Within PBEsol on HSE06 geometries, W on Ge's site in diamond-cubic Ge (Fd-3m) (at the measured lattice, charge 0, spin 1, about Td symmetry, nucleus: Ge with 4 Ge at 2.45 Å, 4.03 Å from the atom with the most spin, mean of 12 alike) (remark: the isotropic part lacks core polarization) is found to have an isotropic ⁷³Ge hyperfine coupling a of -8.75 MHz and an axial ⁷³Ge hyperfine coupling b (A∥ = a + 2b) of -0.46 MHz.